Q: What does DFT-r2SCAN give for a Zn atom (bonded to 4 O; 3.62 Å from the defect) at an O vacancy holding one H (charge -1; as H on metal; the missing O was bonded to 3 In and 2 Zn; nearest metals In at 1.8 Å, Zn at 2.1 Å, In at 2.3 Å, In at 2.8 Å and Zn at 2.9 Å) in amorphous InZnO_x (In/Zn = 1/2) (remark: such values missed their lab check; a learned potential made the glass; it may ionize in a larger cell; metals trap two of the electrons, and in HSE06 such forms are almost never as stable as charge +1; the sign means little, as η is near 1)?
A: The quadrupole coupling C_Q of ⁶⁷Zn is 5.4 MHz and the field-gradient asymmetry η is 0.97.

Task: estimate the LAK on r²SCAN geometries result for a Zn atom (bonded to 4 O; 3.92 Å from the defect) at an O vacancy with one H 4.2 Å away (charge -1; as H on metal; the missing O was bonded to 1 Ga and 3 Zn; the metals nearest to the vacant site are Zn at 1.4 Å, Zn at 1.4 Å, Zn at 1.6 Å, Zn at 3.4 Å and Zn at 3.4 Å) in amorphous In-Ga-Zn oxide (In:Ga:Zn = 1:3:6) (remark: such values missed their lab check; a learned potential made the glass; metals trap two of the electrons, and in HSE06 such forms are almost never as stable as charge +1).
Answer: quadrupole coupling C_Q of ⁶⁷Zn -19.0 MHz

Q: What does HSE06 on r²SCAN geometries give for a Zn atom (bonded to 4 O; 2.40 Å from the defect) at interstitial H (charge +1; as a hydroxyl; nearest metals Zn at 2.3 Å, Zn at 2.4 Å, Zn at 2.6 Å, In at 2.8 Å and Zn at 3.0 Å) in amorphous In-Ga-Zn oxide (In:Ga:Zn = 5:1:3) (remark: such values missed their lab check; a learned potential made the glass)?
A: The quadrupole coupling C_Q of ⁶⁷Zn is 20.4 MHz.

Task: estimate the DFT-r2SCAN result for a Zn atom (bonded to 4 O; 2.68 Å from the defect) at an O vacancy holding two H (charge 0; as two H on metals; the missing O was bonded to 4 Zn; nearest metals Zn at 1.7 Å, Zn at 2.0 Å, Zn at 2.5 Å, Zn at 3.1 Å and Zn at 3.4 Å) in amorphous InZnO_x (In/Zn = 1/3) (remark: such values missed their lab check; a learned potential made the glass; includes a lasting rearrangement of the glass).
Answer: quadrupole coupling C_Q of ⁶⁷Zn -19.8 MHz and field-gradient asymmetry η 0.85

Task: estimate the HSE06 on r²SCAN geometries result for a Zn atom (bonded to 4 O; 3.27 Å from the defect) at an O vacancy holding one H (charge +1; as H on metal; the missing O was bonded to 1 In and 2 Zn; nearest metals Zn at 1.9 Å, Zn at 2.0 Å, In at 2.3 Å, Zn at 2.8 Å and Zn at 3.1 Å) in amorphous In-Ga-Zn-O (In:Ga:Zn = 5:1:6) (remark: such values missed their lab check; a learned potential made the glass; includes a lasting rearrangement of the glass).
Answer: quadrupole coupling C_Q of ⁶⁷Zn 26.4 MHz

Q: What does LAK on r²SCAN geometries give for a Zn atom (bonded to 4 O and 1 H; to 4 O without the defect; 2.03 Å from the defect) at an O vacancy holding one H (charge +1; as H on metal; the missing O was bonded to 2 Ga and 1 Zn; nearest metals Ga at 1.7 Å, Ga at 1.7 Å, Zn at 2.6 Å, Ga at 3.5 Å and Zn at 3.5 Å) in amorphous In-Ga-Zn oxide (In:Ga:Zn = 2:3:1) (remark: such values missed their lab check; a learned potential made the glass; includes a lasting rearrangement of the glass)?
A: The quadrupole coupling C_Q of ⁶⁷Zn is -17.3 MHz.

Q: What does DFT-r2SCAN give for a Zn atom (with a share of the trapped electrons; neighbours O at 2.00, 2.04 and 2.09 Å; nearest metal Zn at 2.60 Å; 4.53 Å from the defect) at interstitial H (charge -1; as a hydroxyl; nearest metals Zn at 2.5 Å, Zn at 2.5 Å, Zn at 2.5 Å, Zn at 2.6 Å and Zn at 3.1 Å) in amorphous InZnO_x (In/Zn = 1/5) (remark: such values missed their lab check; a learned potential made the glass; it may ionize in a larger cell; metals trap two of the electrons, and in HSE06 such forms are almost never as stable as charge +1)?
A: The quadrupole coupling C_Q of ⁶⁷Zn is -11.6 MHz and the field-gradient asymmetry η is 0.47.

Task: estimate the LAK on r²SCAN geometries result for a Zn atom (bonded to 5 O; 3.92 Å from the defect) at an O vacancy holding two H (charge 0; as two H on metals; the missing O was bonded to 1 Ga and 3 Zn; nearest metals Ga at 1.6 Å, Zn at 2.1 Å, Zn at 2.2 Å, Zn at 3.0 Å and Zn at 3.5 Å) in amorphous GaZnO_x (Ga/Zn = 1/5) (remark: such values missed their lab check; a learned potential made the glass; includes a lasting rearrangement of the glass).
Answer: quadrupole coupling C_Q of ⁶⁷Zn -21.0 MHz

Task: estimate the HSE06 on r²SCAN geometries result for a Zn atom (bonded to 4 O; 2.87 Å from the defect) at interstitial H (charge +1; as a hydroxyl; nearest metals In at 2.6 Å, Zn at 2.7 Å, In at 2.8 Å, Zn at 2.9 Å and In at 3.0 Å) in amorphous In-Ga-Zn-O (In:Ga:Zn = 1:2:1) (remark: such values missed their lab check; a learned potential made the glass; the sign means little, as η is near 1).
Answer: quadrupole coupling C_Q of ⁶⁷Zn -15.4 MHz

Task: estimate the DFT-r2SCAN result for a Zn atom (bonded to 5 O; to 4 O without the defect; 3.98 Å from the defect) at interstitial H (charge -1; as H on metal; nearest metals Zn at 1.7 Å, Zn at 1.8 Å, Ga at 3.0 Å, Ga at 3.1 Å and Ga at 3.1 Å) in amorphous Ga-Zn oxide (Ga:Zn = 1:1) (remark: such values missed their lab check; a learned potential made the glass; usually not the lowest form at this charge).
Answer: quadrupole coupling C_Q of ⁶⁷Zn -30.0 MHz and field-gradient asymmetry η 0.85

Task: estimate the DFT-r2SCAN result for a Zn atom (bonded to 4 O; 3.51 Å from the defect) at an O vacancy (charge 0; the missing O was bonded to 2 Ga and 1 Zn; nearest metals Ga at 1.5 Å, Ga at 1.7 Å, Zn at 2.0 Å, Zn at 3.5 Å and Ga at 3.6 Å) in amorphous In-Ga-Zn-O (In:Ga:Zn = 1:1:2) (remark: such values missed their lab check; a learned potential made the glass).
Answer: quadrupole coupling C_Q of ⁶⁷Zn -12.0 MHz and field-gradient asymmetry η 0.82

Q: What does DFT-r2SCAN give for a Zn atom (bonded to 3 O and 1 H; to 4 O without the defect; 1.67 Å from the defect) at an O vacancy holding two H (charge +2; as one H on metal and a hydroxyl; the missing O was bonded to 1 Ga and 3 Zn; nearest metals Zn at 1.7 Å, Zn at 2.0 Å, Zn at 2.9 Å, Ga at 3.0 Å and Zn at 3.1 Å) in amorphous Ga-Zn oxide (Ga:Zn = 1:2) (remark: such values missed their lab check; a learned potential made the glass; includes a lasting rearrangement of the glass)?
A: The quadrupole coupling C_Q of ⁶⁷Zn is 11.5 MHz and the field-gradient asymmetry η is 0.42.

Q: What does HSE06 on r²SCAN geometries give for a Zn atom (bonded to 5 O; to 4 O without the defect; 2.22 Å from the defect) at interstitial H (charge -1; as a hydroxyl; nearest metals Zn at 2.2 Å, In at 2.4 Å, In at 2.6 Å, Zn at 2.7 Å and Zn at 2.8 Å) in amorphous In-Ga-Zn oxide (In:Ga:Zn = 2:1:3) (remark: such values missed their lab check; a learned potential made the glass; it may ionize in a larger cell; metals trap two of the electrons, and in HSE06 such forms are almost never as stable as charge +1)?
A: The quadrupole coupling C_Q of ⁶⁷Zn is -16.5 MHz.

Task: estimate the DFT-r2SCAN result for a Zn atom (bonded to 4 O; to 5 O without the defect; 3.10 Å from the defect) at interstitial H (charge -1; as a hydroxyl; nearest metals Zn at 2.3 Å, In at 2.5 Å, Zn at 2.5 Å, Zn at 2.7 Å and In at 3.0 Å) in amorphous InZnO_x (In/Zn = 1/1) (remark: such values missed their lab check; a learned potential made the glass; it may ionize in a larger cell; metals trap two of the electrons, and in HSE06 such forms are almost never as stable as charge +1; includes a lasting rearrangement of the glass).
Answer: quadrupole coupling C_Q of ⁶⁷Zn 28.4 MHz and field-gradient asymmetry η 0.22

Task: estimate the HSE06 on r²SCAN geometries result for a Zn atom (bonded to 4 O; to 5 O without the defect; 2.73 Å from the defect) at an O vacancy (charge +2; the missing O was bonded to 3 In and 1 Zn; nearest metals In at 2.3 Å, In at 2.3 Å, In at 2.6 Å, Zn at 2.7 Å and In at 3.3 Å) in amorphous InZnO_x (In/Zn = 2/1) (remark: such values missed their lab check; a learned potential made the glass; includes a lasting rearrangement of the glass).
Answer: quadrupole coupling C_Q of ⁶⁷Zn 30.9 MHz

Q: What does LAK on r²SCAN geometries give for a Zn atom (bonded to 5 O; to 4 O without the defect; 2.43 Å from the defect) at interstitial H (charge +1; as a hydroxyl; nearest metals Zn at 2.4 Å, Zn at 2.4 Å, Zn at 2.5 Å, Zn at 2.7 Å and In at 2.7 Å) in amorphous In-Ga-Zn-O (In:Ga:Zn = 1:1:4) (remark: such values missed their lab check; a learned potential made the glass)?
A: The quadrupole coupling C_Q of ⁶⁷Zn is 15.9 MHz.